At the HSE06 level, Cl migration by the vacancy mechanism in α-quartz GeO2 (P3121) (path: the lowest for long-range travel along one line, on O's site, paired with a vacancy of O, charge +3) (remark: the pair may not be bound; a rival form or path lies close; depends on the cell's size; not checked against measurements) shows a volume of migration, defined as +∂Em/∂p of -20.0 Å³, a rate of change of the diffusion barrier with equibiaxial tensile strain in the (001) plane of 17 meV/%, a smallest signed change in migration barrier per unit tensile strain over all orientations, uniaxial stress along [100] of -105 meV/% and a maximum strain derivative of the migration barrier over orientations, uniaxial stress along [100] (tensile strain positive) of 86 meV/%.

At the r2SCAN level, Ta_{i} migration in HfSiO4 (I4_1/amd) (path: the lowest for long-range travel along one line, charge +2) (remark: a rival form or path lies close; not checked against measurements) shows a volume of migration, defined as +∂Em/∂p of 1.1 Å³.